DFT results

crystal & symmetry & case & functional & remark & result \\
\hline
Cd2Pb2Sb3P & C2 & - & TM & - & average DOS within approximately ±0.2 eV of the Fermi level 0.084 states/eV per atom \\
Zr6FeSb2 & P-62m & - & r2SCAN-L & - & E_form -0.5 eV atom⁻¹ \\
Al5AsSb4 & I-4 & - & r2SCAN & - & isotropic aggregate VS 2.899 km s⁻¹; Debye temperature from elastic constants 315.4 K \\
Sc4C2SbAs & P-6m2 & - & PBEsol & - & cell volume per atom 17 Å³/atom \\
AsH4Br & P4/nmm & at the lattice parameters of PH4Br & HSE06+D3 & doubtful & mh* (harmonic average over directions) 1.629 m0 \\
Cs2S5 & C2/m & - & PBEsol & - & theoretical E_gap 1.3 eV \\
Ti2SbBi & R-3m & - & PET-OMat-S (machine-learned potential) & - & cell volume per atom 23 Å³/atom \\
TaW2S4Se2 & P3m1 & +2.25% isotropic strain within the (0001) plane & r2SCAN & - & average DOS within approximately ±0.2 eV of the Fermi level 0.270 states/eV per atom \\
Y4CoCuS2 & Amm2 & +3% isotropic strain within the (001) plane & r2SCAN & - & cell length a 4.073 Å; b-axis length 3.964 Å; unit cell dimension c 21.66 Å; theoretical density 5.150 g/cm^3; ⟨dNN⟩ 2.678 Å; shortest center-to-vertex distance in the Cu coordination polyhedron 2.490 Å \\
C28H26Pb2 & P-1 & - & PBEsol+D3(BJ) & doubtful & mh* (harmonic average over directions) 4.335 m0 \\
YNi4B & P6/mmm & at 2.5 GPa & SevenNet-0 (machine-learned potential) & - & cell volume per atom 12 Å³/atom \\
polar orthorhombic zirconium(IV) oxide & - & -1.5% isotropic strain within the (010) plane & MS1 & - & mh* (harmonic average over directions) 1.841 m0 \\